Simulation summary

the reaction Mo(NH3)P(PF3)* → MoP(PF3)* + NH3* on Mo/N-terminated β-Mo2N(001) by rev-vdW-DF2 -> stretched Mo-N bond length in the TS geometry (bond breaking) 2.85 angstrom, magnitude of the TS imaginary frequency with the slab atoms held fixed 225 cm^-1, net QTAIM charge on the adsorbate in the transition state -0.86 e, ΔZPE‡ (forward) -0.06 eV